## Ga3Al2N4As (R3m)
SevenNet-l3i5 (machine-learned potential) results
remark: doubtful: it relaxed to a cell whose proportions differ from the given one's by over 8%
elastic stiffness coefficient c<sub>44</sub>: 30.69 GPa
Poisson's ratio (Hill): 0.319
aggregate compressional wave velocity V<sub>P</sub>: 5.984 km/s
transverse elastic wave velocity in the polycrystal: 3.088 km/s
elastic Debye temperature θ<sub>D</sub>: 440.5 K

## SnSi11 (P3m1)
PET-MAD-S 1.6 (machine-learned potential) results
elastic stiffness coefficient c<sub>44</sub>: 41.49 GPa
Poisson's ratio (Hill): 0.247
hardness (Vickers, empirical estimate): 7.508 GPa
aggregate compressional wave velocity V<sub>P</sub>: 7.291 km/s
transverse elastic wave velocity in the polycrystal: 4.227 km/s
elastic Debye temperature θ<sub>D</sub>: 504.1 K

## AgCuCdSiSe4 (I-4)
SevenNet-0 (machine-learned potential) results
elastic stiffness coefficient c<sub>44</sub>: 17.96 GPa
Poisson's ratio (Hill): 0.381
aggregate compressional wave velocity V<sub>P</sub>: 3.678 km/s
transverse elastic wave velocity in the polycrystal: 1.615 km/s
elastic Debye temperature θ<sub>D</sub>: 186.2 K

## RbSnInCl<sub>6</sub> (P312)
PBEsol results
elastic stiffness coefficient c<sub>44</sub>: 5.81 GPa
Poisson's ratio (Hill): 0.373
aggregate compressional wave velocity V<sub>P</sub>: 2.481 km/s
transverse elastic wave velocity in the polycrystal: 1.116 km/s
elastic Debye temperature θ<sub>D</sub>: 116.5 K

## Sn<sub>8</sub>SSe<sub>3</sub>Te<sub>4</sub> (R-3m)
PET-MAD-S 1.6 (machine-learned potential) results
elastic stiffness coefficient c<sub>44</sub>: 35.63 GPa
Poisson's ratio (Hill): 0.274
aggregate compressional wave velocity V<sub>P</sub>: 3.478 km/s
transverse elastic wave velocity in the polycrystal: 1.941 km/s
elastic Debye temperature θ<sub>D</sub>: 208.1 K

## Hg<sub>3</sub>Cd<sub>5</sub>S<sub>8</sub> (R3m)
PET-MAD-S 1.6 (machine-learned potential) results
elastic stiffness coefficient c<sub>44</sub>: 11.17 GPa
Poisson's ratio (Hill): 0.395
aggregate compressional wave velocity V<sub>P</sub>: 3.626 km/s
transverse elastic wave velocity in the polycrystal: 1.509 km/s
elastic Debye temperature θ<sub>D</sub>: 172.3 K

## MnCo<sub>5</sub>Pd<sub>2</sub> (I4/mmm)
MACE-MPA-0 (machine-learned potential) results
elastic stiffness coefficient c<sub>44</sub>: 113.6 GPa
Poisson's ratio (Hill): 0.280
aggregate compressional wave velocity V<sub>P</sub>: 5.441 km/s
transverse elastic wave velocity in the polycrystal: 3.007 km/s
elastic Debye temperature θ<sub>D</sub>: 430.3 K

## BaZnSbH (P3m1)
MACE-MPA-0+D3(BJ) (machine-learned potential) results
elastic stiffness coefficient c<sub>44</sub>: 39.94 GPa
Poisson's ratio (Hill): 0.219
aggregate compressional wave velocity V<sub>P</sub>: 3.845 km/s
transverse elastic wave velocity in the polycrystal: 2.307 km/s
elastic Debye temperature θ<sub>D</sub>: 268.6 K

## Y2SiAlC (P4/mmm)
PET-OMat-S (machine-learned potential) results
elastic stiffness coefficient c<sub>44</sub>: 54.24 GPa
Poisson's ratio (Hill): 0.260
aggregate compressional wave velocity V<sub>P</sub>: 6.183 km/s
transverse elastic wave velocity in the polycrystal: 3.520 km/s
elastic Debye temperature θ<sub>D</sub>: 437.2 K

## Ni<sub>5</sub>PdCu<sub>2</sub> (I4/mmm)
PET-OMat-S (machine-learned potential) results
elastic stiffness coefficient c<sub>44</sub>: 108.4 GPa
Poisson's ratio (Hill): 0.322
aggregate compressional wave velocity V<sub>P</sub>: 5.446 km/s
transverse elastic wave velocity in the polycrystal: 2.793 km/s
elastic Debye temperature θ<sub>D</sub>: 411.2 K

## TiPt<sub>2</sub>O<sub>6</sub> (P-31m)
PET-OMat-S (machine-learned potential) results
elastic stiffness coefficient c<sub>44</sub>: 137.9 GPa
Poisson's ratio (Hill): 0.288
aggregate compressional wave velocity V<sub>P</sub>: 6.053 km/s
transverse elastic wave velocity in the polycrystal: 3.303 km/s
elastic Debye temperature θ<sub>D</sub>: 495.2 K

## Fe<sub>2</sub>SnGe (Fm-3m)
PBEsol results
elastic stiffness coefficient c<sub>44</sub>: 5.87 GPa
Poisson's ratio (Hill): 0.435